DFT results

InGaSb2 [P3m1] was studied in PET-OMAD-S (machine-learned potential), where its heat of formation equals -0.08 eV per atom.

Within PW91, the (010) surface plane of BeNi3Al2 [Cmmm] (d_slab = 6.0 Å) is found to have an E_vac − EF of 4.49 eV.

Co2AlFe [P4/mmm] was studied in LDA, where its V/N equals 10.8 Å3/atom.

Within PBE, a (11-20) film of TaC (about 11 Å thick, with Ge for the outermost C) is found to have a density of states N(E) averaged over approximately EF ± 0.2 eV of 0.763 states/eV per atom.